DFT results

Calculations on the reaction [C6H15O3Si]* + HfCp(NMe2)3 → NMe2* + [C6H15O3Si]Hf(C5H5)(NMe2)2* (HfCp(NMe2)3 = (cyclopentadienyl)tris(dimethylamido)hafnium) at a full inhibitor layer of trimethoxy(propyl)silane (bound by Si(nPr)(OMe)3 → SiC6H15O3* + ½ H2; 1.9 per nm²) on clean Ru(0001) (1.57 nm² supercell) with r2SCAN+rVV10 (remark: an unconfirmed saddle) yield a Hf–O distance of the forming or breaking bond in the activated complex of 2.33 Å, a Hf–N distance of the forming or breaking bond in the activated complex of 3.20 Å and a N–Ru distance of the forming or breaking bond in the activated complex of 2.18 Å.